Benchmark for SrMoO3 (Pm-3m)

Shear modulus: expt.: 70 GPa (cubic perovskite) | calculated: DFT-LDA 90 GPa
Formation energy: expt.: -1280 kJ/mol, or -2.653 eV/atom (formation enthalpy); -306 kcal/mol, or -2.65 eV/atom (formation enthalpy, 298 K) | calculated: DFT-LDA -2.797 eV/atom
Density: expt.: 6.12 g/cm³ (perovskite, from unit-cell volume); 6.127 g/cm³ (cubic perovskite, theoretical density) | calculated: DFT-LDA 6.4 g/cm³